Calculated properties

Q: What does r2SCAN give for WFe₂Ni₂ [#12]?
A: The mean Bader charge (W) is 0.44 e, the mean Bader charge (Fe) is 0.16 e and the mean Bader charge (Ni) is -0.38 e.

Q: What does r2SCAN+U give for Cu₂NiGeO₄ [#42]?
A: The mean Bader charge (Cu) is 0.74 e, the mean Bader charge (Ni) is 1.20 e, the mean Bader charge (Ge) is 2.39 e and the mean Bader charge (O) is -1.27 e.